Computed values

optB88-vdW on rev-vdW-DF2 geometries run on uncoated MgO(100) substrate, ordered monolayer of the carboxylic acid C11H5F17O2 (R-COOH → RCOO* + H*, R = 1H,1H,2H,2H-perfluorodecyl, H* on a surface anion), 3.25 × 10¹⁴ molecules/cm², 2 per cell (remark: not checked against measurements) finished: ΔE_rxn per molecule (vs uncoated surface + gas, negative if favourable) = -2.60 eV
rev-vdW-DF2 run on diamond(111) with each outermost C atom bearing one H, ordered monolayer of the alkene C14H28 (C-H* + R-CH=CH2 → C-CH2CH2R*, R = dodecyl), 3.65 × 10¹⁴ molecules/cm², 1 per cell (remark: not checked against measurements) finished: ΔE_rxn per molecule (vs uncoated surface + gas, negative if favourable) = -1.21 eV, reaction energy per unit area relative to the uncoated surface and gas-phase molecules (negative = favorable) = -4.4 eV/nm²
BEEF-vdW on rev-vdW-DF2 geometries run on bare Ni(111) substrate, ordered monolayer of the thiol C18H38S (R-SH → RS* + ½ H2, R = octadecyl), 5.5 × 10¹⁴ molecules/cm², 2 per cell (remark: not checked against measurements) finished: ΔE_rxn per molecule (vs uncoated surface + gas, negative if favourable) = -2.27 eV, bare-substrate work function = 5.27 eV
optB88-vdW on rev-vdW-DF2 geometries run on ZrO2(-111) (monoclinic, clean surface), ordered monolayer of the phosphonic acid C11H26NO3P (R-PO(OH)2 → RPO3H* + H*, R = 11-aminoundecyl, H* on a surface anion), 2.25 × 10¹⁴ molecules/cm², 1 per cell (remark: not checked against measurements; protons moved, so the layer isn't quite the equation's product) finished: ΔE_rxn per molecule (vs uncoated surface + gas, negative if favourable) = -4.64 eV
BEEF-vdW on rev-vdW-DF2 geometries run on clean rutile TiO2(110), ordered monolayer of the phosphonic acid C2H7O3P (R-PO(OH)2 → RPO3H* + H*, R = ethyl, H* on a surface anion), 2.61 × 10¹⁴ molecules/cm², 1 per cell (remark: not checked against measurements; sensitive to the slab's thickness) finished: ΔE_rxn per molecule (vs uncoated surface + gas, negative if favourable) = -1.99 eV
BEEF-vdW on rev-vdW-DF2 geometries run on bare Au(111), ordered monolayer of the phosphonic acid C18H39O3P (R-PO(OH)2 → RPO3* + H2, R = octadecyl), 3.43 molecules per nm², 1 per cell (remark: not checked against measurements; without the herringbone reconstruction) finished: ΔE_rxn per molecule (vs uncoated surface + gas, negative if favourable) = 0.38 eV, bare-substrate work function = 5.37 eV
optB88-vdW on rev-vdW-DF2 geometries run on bare Ag(111) substrate, ordered monolayer of the carboxylic acid C7H5F9O2 (R-COOH → RCOO* + ½ H2, R = 1H,1H,2H,2H-perfluorohexyl), 2.78 × 10¹⁴ molecules/cm², 1 per cell (remark: not checked against measurements) finished: ΔE_rxn per molecule (vs uncoated surface + gas, negative if favourable) = -0.97 eV
r2SCAN+rVV10 on rev-vdW-DF2 geometries run on bare Ti(0001) substrate, ordered monolayer of the thiol C6H6S (R-SH → RS* + ½ H2, R = phenyl), 3.85 × 10¹⁴ molecules/cm², 2 per cell (remark: not checked against measurements; r2SCAN+rVV10's magnetism here may be an artefact; a ring has leant over, and binds through its carbons; a packing with broken molecules is lower, so the layer may not last; without spin, though the layer may be magnetic) finished: ΔE_rxn per molecule (vs uncoated surface + gas, negative if favourable) = -4.64 eV
r2SCAN+rVV10 on rev-vdW-DF2 geometries run on bare RuAl(110), ordered monolayer of the carboxylic acid C7H5F9O2 (R-COOH → RCOO* + ½ H2, R = 1H,1H,2H,2H-perfluorohexyl), 2.28 molecules per nm², 2 per cell (remark: not checked against measurements; r2SCAN+rVV10's magnetism here may be an artefact) finished: ΔE_rxn per molecule (vs uncoated surface + gas, negative if favourable) = -1.83 eV, bare-substrate work function = 4.82 eV
optB88-vdW on rev-vdW-DF2 geometries run on bare wurtzite ZnO(10-10), ordered monolayer of the carboxylic acid C7HF5O2 (R-COOH → RCOO* + H*, R = pentafluorophenyl, H* on a surface anion), 2.39 molecules per nm², 2 per cell (remark: not checked against measurements) finished: ΔE_rxn per molecule (vs uncoated surface + gas, negative if favourable) = -3.05 eV
BEEF-vdW on rev-vdW-DF2 geometries run on bare Rh(111) substrate, ordered monolayer of the phosphonic acid C11H25O4P (R-PO(OH)2 → RPO3H* + ½ H2, R = 11-hydroxyundecyl), 4.6 × 10¹⁴ molecules/cm², 2 per cell (remark: not checked against measurements) finished: ΔE_rxn per molecule (vs uncoated surface + gas, negative if favourable) = -1.75 eV, bare-substrate work function = 5.36 eV
optB88-vdW on rev-vdW-DF2 geometries run on bare GaN(10-10), ordered monolayer of the carboxylic acid C12H24O3 (R-COOH → RCOO* + H*, R = 11-hydroxyundecyl, H* on a surface anion), 4.06 molecules per nm², 2 per cell (remark: not checked against measurements) finished: ΔE_rxn per molecule (vs uncoated surface + gas, negative if favourable) = -4.50 eV
r2SCAN+rVV10 on rev-vdW-DF2 geometries run on uncoated NiAl(110) substrate, ordered monolayer of the thiol C12H23F3S (R-SH → RS* + ½ H2, R = 12,12,12-trifluorododecyl), 4.33 × 10¹⁴ molecules/cm², 1 per cell (remark: not checked against measurements) finished: ΔE_rxn per molecule (vs uncoated surface + gas, negative if favourable) = -2.23 eV, bare-substrate work function = 4.90 eV
r2SCAN+rVV10 on rev-vdW-DF2 geometries run on pristine Ta-terminated θ-TaN (0001) surface, ordered monolayer of the amine C8H19N (R-NH2 → RNH2*, R = octyl), 5.38 × 10¹⁴ molecules/cm², 2 per cell (remark: not checked against measurements; the uncoated surface has a lower, rebuilt form) finished: ΔE_rxn per molecule (vs uncoated surface + gas, negative if favourable) = -1.66 eV
rev-vdW-DF2 run on bare tetragonal SrTiO3(001), SrO-ended, ordered monolayer of the thiol C12H26S (R-SH → RS* + H*, R = dodecyl, H* on a surface anion), 4.95 × 10¹⁴ molecules/cm², 3 per cell (remark: not checked against measurements; protons moved, so the layer isn't quite the equation's product) finished: ΔE_rxn per molecule (vs uncoated surface + gas, negative if favourable) = -2.08 eV, reaction energy per unit area relative to the uncoated surface and gas-phase molecules (negative = favorable) = -10.3 eV/nm²
rev-vdW-DF2 run on bare CoSi2(111), ending in a Si-Co-Si trilayer, ordered monolayer of the carboxylic acid C9H18O2 (R-COOH → RCOO* + ½ H2, R = octyl), 4.1 × 10¹⁴ molecules/cm², 2 per cell (remark: not checked against measurements) finished: ΔE_rxn per molecule (vs uncoated surface + gas, negative if favourable) = -1.85 eV, reaction energy per unit area relative to the uncoated surface and gas-phase molecules (negative = favorable) = -7.6 eV/nm², bare-substrate work function = 5.32 eV